Calculated properties

With PBE, we obtain for CoNiSi4 [P4/mmm] (-2% uniaxial strain along [001]) a mean strain normal to the load axis of 0.795 %.
With r²SCAN, we obtain for SiIn [I-4m2, tetragonal] a N(E) within ~0.2 eV of EF of 0.444 states/eV per atom and a mean Fermi speed of 10.70 10⁵ m/s.
With PBEsol, we obtain for ScRe5Sn2C2 [I4/mmm] (remark: without LO-TO splitting) a highest Γ-point phonon frequency of 781 cm^-1.
Calculations on In2Ga2As3Sb [Amm2, orthorhombic] with PBE yield a formation energy of -0.2 eV/atom.
With BLYP, we obtain for Cd2SeTe [P-4m2] a total energy with respect to the R-3m structure of -211.7 meV/atom.
Calculations on tetragonal SrRuO3 [I4/mcm, tetragonal] with rSCAN yield a calculated bandgap of 0.0 eV. As measured, SrRuO3 (phase not stated) has a band gap of 0 eV (metallic, no gap).
Calculations on InGaSe2 [P63mc, hexagonal] (under biaxial strain of -0.5% in the (0001) plane) with PBE+D3(BJ) (remark: without LO-TO splitting) yield a highest Γ-point phonon frequency of 272 cm^-1.
Calculations on In4Te3S [Cmmm, orthorhombic] (under biaxial strain of -0.8% in the (001) plane) with PBE yield a strain energy per atom of 0.684 meV/atom and an average in-plane stress (tensile positive) of -0.419 GPa.
With PET-MAD-S 1.6 (machine-learned potential), we obtain for OsSeTe [Pmn21] an average volume per atom of 21 Å^3/atom.
With LDA, we obtain for W2Mo2Se7Te [Pm] (remark: doubtful: it includes the strain energy of another functional's geometry) a formation energy of -0.6 eV/atom.
Calculations on WMoS2Te2 [P3m1, trigonal] (under biaxial strain of -1% in the (0001) plane) with PBE+D3(BJ) yield a strain energy per atom of 3.058 meV/atom and an average in-plane stress (tensile positive) of -2.330 GPa.
With PBE, we obtain for Ag3Zn3Ge2 [Pmm2] (+2.4% biaxial strain in the (001) plane) an average volume per atom of 17 Å^3/atom.